Computed values

monoclinic bismuth nickel oxide (BiNiO₃) in Pm by r²SCAN+U => net moment 0.00 μB per atom
In2CrS4 in I41/amd by r2SCAN => net moment 0.00 μB per atom
tetragonal Mg₂RhH₅ in I4mm by r²SCAN+rVV10 => net moment 0.00 μB per atom
CsFe(CN)3 in R3m by PBEsol => net moment 0.00 μB per atom
trigonal La₂CH₂ in P3̄m1 by PBE => net moment 0.00 μB per atom
tetragonal RbSn in P4₂/nmc by r2SCAN => net moment 0.00 μB per atom
GdGaCl in P-3m1 by r²SCAN+rVV10 => net moment 0.00 μB per atom
hexagonal CsCr₂F₅ in P6̄2m by r²SCAN+U => net moment 0.00 μB per atom
double perovskite Ba₂LuNbO₆ by r2SCAN => net moment 0.00 μB per atom
trigonal Zr₂AsF₂ in P3̄m1 by r²SCAN+rVV10 => net moment 0.00 μB per atom
orthorhombic Ba₃SiO₃ in Cmce by r2SCAN => net moment 0.00 μB per atom
corundum-type Mg4Ta2O9 in P-3c1 by HSE06 => net moment 0.00 μB per atom
(SO2)(SCl3)(SO3Cl) in P1 by rev-vdW-DF2 => net moment 0.00 μB per atom
Li5CrMn3As4 in Cm by r2SCAN => net moment 0.00 μB per atom
trigonal LiCdI₃ in P3̄m1 by r²SCAN+rVV10 => net moment 0.00 μB per atom
hexagonal Ti₂CrB₆ in P6/mmm by r2SCAN => net moment 0.22 μB per atom
tetragonal La₂SbO₂ in I4/mmm by HSE06 => net moment 0.00 μB per atom
trigonal CdZn₄ in P3̄m1 by r2SCAN => net moment 0.00 μB per atom
CaYMn2O6 in P21/m by r²SCAN+U => net moment 0.70 μB per atom
double perovskite Ba₂MgTeO₆ by r²SCANh => net moment 0.00 μB per atom
cubic KPaSe₃ in Pm3̄m by r²SCAN+rVV10 => net moment 0.00 μB per atom
rhombohedral NaTlCl₂ in R3̄m by r²SCAN+rVV10 => net moment 0.00 μB per atom
cubic caesium tin bromide by r2SCAN => net moment 0.00 μB per atom
monoclinic Cs₃Li₂Hf₂Cl₁₃ in C2 by r²SCAN+rVV10 => net moment 0.00 μB per atom
tetragonal Li₂MgSiSe₄ in I4̄2m by r²SCAN+rVV10 => net moment 0.00 μB per atom
rhombohedral Mn₂FeMoO₆ in R3 by r²SCAN+U => net moment 0.60 μB per atom
monoclinic Sc₃NiSi₃ in C2/m by PBE => net moment 0.00 μB per atom
ThMnCoGe2 in P4/nmm by r2SCAN => net moment 0.00 μB per atom
orthorhombic KIrO₃ in Cmcm by r2SCAN => net moment 0.00 μB per atom
tetragonal GdLuSc₂Al₄ in P4/mmm by r2SCAN => net moment 0.90 μB per atom
CoPd2 in I4/mcm by PBE => net moment 0.87 μB per atom
monoclinic NiFe₅O₈ in P2/m by r²SCAN+U => net moment 0.14 μB per atom